Compound & Case & Theory & Remark & Result \\
\hline
conversion of adsorbed Co(CO)4 and adsorbed oxygen into adsorbed Co(CO)3 and adsorbed CO2 on Co(0001) & - & rev-vdW-DF2 & this method puts whole depositions too far uphill; a ligand is bound by another atom than usual & reaction energy with each species adsorbed separately 1.12 eV \\
the reaction CHCCHC* → CCHCC* + H* on Ir(100) & - & RPBE//rev-vdW-DF2 & not checked against measurements & reaction energy with each species adsorbed separately 0.42 eV \\
the reaction Ru(acac)2(CO)2* → Ru(acac)2(CO)* + CO* on Ru(10-11) & acac: acetylacetonate & RPBE//rev-vdW-DF2 & this method puts whole depositions too far uphill & reaction energy with each species adsorbed separately -1.01 eV \\
OH-terminated α-cristobalite SiO2(101) with 4.9 OH nm⁻² as single silanols & reaction Ga-O-H* + Sn(NMe2)4 → Ga-O-Sn(NMe2)3* + HNMe2 (next cycle's ligand exchange; following O-H* + GaMe3 → O-GaMe2* + CH4 and then O-GaMe2* + H2O → O-GaMe(OH)* + CH4 and then O-GaMe(OH)* + H2O → O-Ga(OH)2* + CH4; the grafted Ga is bonded to one O and one OH of the surface), A_cell = 1.63 nm² & RPBE//r²SCAN+rVV10 & not checked against measurements; the starting surface has a lower form & E(separated products) − E(separated reactants) -0.61 eV; ΔE (separated reactants → adsorbed products, before desorption) -0.75 eV; desorption energy E_des of the gaseous product 0.14 eV \\
hydrogenated amorphous silicon, with 10% H (modelled as H12Si108) & reaction Si-H + NH3 → Si-NH2 + H2 of one molecule with one Si-H bond, lowest found in a search over such bonds & PBE0-D3(BJ) on r²SCAN+rVV10 geometries & the same calculation in r2SCAN+rVV10 missed its lab check on reaction energies; a learned potential made the glass; some cells of the glass have a lower form & reaction energy (relative to the gas-phase molecule and pristine glass, by-product in the gas phase, negative if exothermic) -0.45 eV \\
amorphous SiOCN containing 11 atomic percent hydrogen (modeled as Si40O40N18C10H14) & reaction Si-C + CH3OH → Si-OCH3 + H-C of one molecule with one Si-C bond, a single typical 1.84 Å bond between the attacked Si (bound to 1 O, 3 C) and the leaving C (bound to 2 H, 2 Si, angles to the bond 105°, 109°, 114°) & rev-vdW-DF2 on r²SCAN+rVV10 geometries & the same calculation in r2SCAN+rVV10 missed its lab check on reaction energies; the glass is a bond-switching model & net reaction energy E_rxn (reference: molecule in vacuum and empty glass matrix, negative values favorable) 0.73 eV \\
Si(100)(2×1)-H, one H atop each dimer atom & etch step (*Si)2(*SiH)SiF + F(g) → (*Si)(*SiH)SiF2 + *Si• (F• breaking the Si-Si back bond), 1.18 nm² slab cell & HSE06-D3(BJ)//r²SCAN+rVV10 & not checked against measurements & reaction energy from the separated reactants to the product -3.52 eV \\
reaction cyclo[CH(SiI3)CHCHCHCH]* → (Cp)* + SiI3* on Si-terminated ZrSi2(021) (axes c < a < b) & - & optB88-vdW//rev-vdW-DF2 & not checked against measurements & reaction energy with each species adsorbed separately -0.59 eV \\
conversion of adsorbed CH3C(O)2CHC(CH3)O and adsorbed oxygen into adsorbed CH3C(O)2CHC(CH2)O and adsorbed OH on Rh(100) & - & optB88-vdW//rev-vdW-DF2 & not checked against measurements & reaction energy with each species adsorbed separately -0.55 eV \\
otherwise clean InP(110) & reaction H* + H* → H2(g) (recombinative desorption) at two bonded surface atoms (In-H and P-H), 1.47 nm² cell & rev-vdW-DF2//r²SCAN+rVV10 & not checked against measurements & ΔE_rxn (separated products) 0.16 eV; pre-desorption reaction energy (to adsorbed products) 0.09 eV; E_des of the gaseous product 0.07 eV \\
reaction CH2NCCH* → CHCN* + CH2* on Al/Cu-terminated η2-CuAl(001) (axes b < c < a) & - & optB88-vdW//rev-vdW-DF2 & not checked against measurements & reaction energy with each species adsorbed separately -0.60 eV \\
reaction Hf(MeCp)2(CH3)* → Hf(MeCp)(CH3)* + (MeCp)* on Si-terminated HfSi(210) (axes b < c < a) & - & rev-vdW-DF2 & this method puts whole depositions too far uphill & reaction energy with each species adsorbed separately -0.48 eV \\